Calculated properties

When an O atom (neighbours Ga at 1.84 Å (which has 4 O), In at 2.02 Å (4 O), In at 2.32 Å (6 O)) in amorphous In-Ga-Zn oxide (In:Ga:Zn = 1:2:1) (defect-free, quenched sample 6, 1 eV broadening, energy scale calibrated to ZnO's measured peak) is calculated with r2SCAN with half a core hole (remark: such values missed their lab check; a learned potential made the glass), the O K-edge absorption onset at a cross section of 0.25 Mb is 531.57 eV, the centroid energy of the O K-edge absorption spectrum between 528 and 548 eV is 538.70 eV, the X-ray absorption peak energy E_p (O K edge, 1st of 5 peaks) is 533.2 eV, the energy position of oxygen K-edge XANES peak 2 of 5 is 535.2 eV, the energy position of peak 3 of 5 in the O K-edge absorption spectrum is 537.5 eV and the photon energy of the 4th of 5 absorption maxima at the oxygen K edge is 541.0 eV.

When HCO* dissociation into CH* + O* on ScSi(010) (Sc/Si termination, c < a < b setting) is calculated with harmonic transition-state theory on RPBE//rev-vdW-DF2, the log10 k_f(200 °C) in s⁻¹ is 5.7, the log10 k_f(300 °C) in s⁻¹ is 7.1, the log10 k_f(400 °C) in s⁻¹ is 8.0 and the log10(k_rev/s⁻¹) at 300 °C, per site at unit coverages is -2.5.